1. (101)-oriented α-cristobalite SiO₂ with a single-silanol surface concentration of 4.9 × 10¹⁴ cm⁻², N atom (in C4H11N2Sb; bonded to 2 C and Sb; accepting an H bond from O) of the adsorbed product of the step O-Sb(NMe2)2* + H → O-Sb(NMe2)(NMeCH2)* + H2 (earlier: Sb(NMe2)3 binds at O-H and loses NMe2 as HNMe2), at a coverage of 0.61/nm²: r2SCAN+rVV10 (remark: the product may have lower forms) N–C bond length 1.47 Å, N–Sb bond length 2.11 Å, d(H···A) of the H-bond accepted from O 1.58 Å, z − z(top heavy atom of the adsorbate-free surface) 1.7 Å
2. bare Pd(111), N atom (in C6H18N3Si; bonded to 2 C and Si) of reacted SiH(NMe2)3 (split into C6H18N3Si (on Pd) and H (on Pd)), coverage 0.95 per nm²: r2SCAN+rVV10 (remark: other products may be lower) N–C bond length 1.45 Å, N–Si bond length 1.73 Å, z − z(top heavy atom of the adsorbate-free surface) 3.4 Å